First-principles data

monoclinic ZrO2 (P21/c, monoclinic), (Sc_Zr–Cl_O) defect complex, charge -1, spin 1/2, on the O site with 3 Zr at a mean 2.09 Å, about C1 symmetry, nucleus: Zr with 7 O at 2.07 to 2.28 Å, 3.14 Å from the atom with the most spin; HSE06 (remark: hardly checked against measurements for such a metal; the orbital term is left out, and may be large; the isotropic part lacks core polarization); Zr-91 spin-dipolar hyperfine constant A_dip (A∥ = A_iso + 2A_dip) -6.86 MHz